Simulation summary

Cr substituting for Fe (4-fold site) in H3Fe2O3Cl (space group R-3m) (1 in 8) was studied in r2SCAN meta-GGA, where its total magnetic moment per cell equals 32 Bohr magnetons and its highest spin magnetic moment among all atomic sites equals 3.611 Bohr magnetons. An As dopant on a Se site (As<sub>Se</sub>) in SSeSn (space group I2<sub>1</sub>2<sub>1</sub>2<sub>1</sub>) (25% As) was studied in LAK, where its total magnetic moment per cell equals 1 Bohr magnetons and its highest spin magnetic moment among all atomic sites equals 0.410 Bohr magnetons. Within r2SCAN meta-GGA, an As dopant on a Se site (As<sub>Se</sub>) in Cu<sub>2</sub>LiSe<sub>4</sub>Ta (space group P-42m) (1 in 16) is found to have a total magnetic moment per cell of 0.999 Bohr magnetons and a highest spin magnetic moment among all atomic sites of 0.209 Bohr magnetons. A Ge dopant on a P site (Ge<sub>P</sub>) in chalcopyrite magnesium silicon phosphide (1 in 20) was studied in DFT-LDA, where its total magnetic moment per cell equals 0.987 Bohr magnetons and its highest spin magnetic moment among all atomic sites equals 0.238 Bohr magnetons. Within PBEsol+U, W substituting for Mg in orthorhombic MgGeN2 (space group Pna21) (1 in 8) is found to have a total magnetic moment per cell of 1.999 Bohr magnetons. The neutral P self-interstitial (P<sub>i</sub>) in Al<sub>4</sub>Ga<sub>4</sub>N<sub>7</sub>P (space group Cm) (32-atom cell) was studied in r²SCAN+D3(BJ)-ATM (remark: doubtful), where its total magnetic moment per cell equals 0.500 Bohr magnetons and its highest spin magnetic moment among all atomic sites equals 0.092 Bohr magnetons. Within r²SCAN+D3(BJ)-ATM, a neutral K-on-Cs antisite in CsK2RhO2 (space group I4/mmm) (30-atom cell) is found to have a total magnetic moment per cell of 10 Bohr magnetons and a highest spin magnetic moment among all atomic sites of 1.182 Bohr magnetons. A Sc dopant on a W site (Sc<sub>W</sub>) in MoS<sub>2</sub>Se<sub>2</sub>W (space group Pmn2<sub>1</sub>) (1 in 4) was studied in DFT (PBEsol) (remark: doubtful), where its total magnetic moment per cell equals 0.003 Bohr magnetons and its highest spin magnetic moment among all atomic sites equals 0.001 Bohr magnetons. Within r2SCAN meta-GGA, a Ru dopant on a Bi site (Ru<sub>Bi</sub>) in Al<sub>4</sub>Bi<sub>2</sub>O<sub>9</sub> (space group Pbam) (1 in 4) is found to have a total magnetic moment per cell of 1 Bohr magnetons and a highest spin magnetic moment among all atomic sites of 0.644 Bohr magnetons. A Te dopant on a Br site (Te<sub>Br</sub>) in BeBr<sub>4</sub>Cu<sub>2</sub> (space group I-42m) (1 in 20) was studied in r2SCAN meta-GGA, where its total magnetic moment per cell equals 1 Bohr magnetons and its highest spin magnetic moment among all atomic sites equals 0.231 Bohr magnetons. Si substituting for P in Sr2CuP2O8 (space group C2/m) (1 in 4) was studied in DFT (PBEsol) (remark: not the ground state), where its total magnetic moment per cell equals 1 Bohr magnetons and its highest spin magnetic moment among all atomic sites equals 0.293 Bohr magnetons. A Bi dopant on a Sn site (Bi<sub>Sn</sub>) in BaHgS<sub>4</sub>Sn (space group Ama2) (1 in 4) was studied in DFT (PBEsol) (remark: doubtful: the moment doesn't fit the electron count, so bands are partly filled on this k-mesh), where its total magnetic moment per cell equals 0.757 Bohr magnetons and its highest spin magnetic moment among all atomic sites equals 0.176 Bohr magnetons.